{"compound": "Si1 Ti1", "space_group": "Fm-3m", "system": "biaxially strained by -1.5% in the (001) plane", "method": "r2SCAN", "DOS at the Fermi level [states/eV per atom]": 0.209, "average band velocity magnitude at EF [10⁵ m/s]": 3.454, "elastic strain energy [meV/atom]": 6.766, "mean in-plane stress (negative in compression) [GPa]": -4.564}
{"compound": "Cr-Fe-Zn-In compound CrFeZnIn", "space_group": "P4mm", "method": "PBE", "DOS at the Fermi level [states/eV per atom]": 0.490, "average band velocity magnitude at EF [10⁵ m/s]": 2.751, "spin polarization around the Fermi energy [%]": 5.80, "largest local magnetic moment (spin contribution) [μ_B]": 3.006}
{"compound": "Nb", "space_group": "Im-3m", "method": "r2SCAN", "DOS at the Fermi level [states/eV per atom]": 1.437, "average band velocity magnitude at EF [10⁵ m/s]": 6.064}
{"compound": "6R-CaSi2", "space_group": "R-3m", "method": "PBE+D3(BJ)", "DOS at the Fermi level [states/eV per atom]": 0.180}